an extra F atom in amorphous Ta75Si25 (in one cell, at the highest saddle of the easiest endless path, with nearby atoms Ta 2.10, Ta 2.11, Ta 2.47 Å away) was studied in r²SCAN (remark: a learned potential made the glass), where its lowest of three F normal-mode frequencies (imaginary), host fixed equals 166 cm-1, its median of the three fluorine vibration frequencies in the frozen-host approximation equals 365 cm-1 and its frequency of the highest of three localized F vibrations with the host held fixed equals 378 cm-1.

Within r²SCAN, one additional F atom incorporated in an amorphous Ru80P20 matrix (in one cell, at the highest saddle of the easiest endless path, with nearby atoms Ru 2.00, Ru 2.12, P 2.16 Å away) (remark: a learned potential made the glass) is found to have a lowest of three F normal-mode frequencies (imaginary), host fixed of 94 cm-1, a median of the three fluorine vibration frequencies in the frozen-host approximation of 298 cm-1 and a frequency of the highest of three localized F vibrations with the host held fixed of 482 cm-1.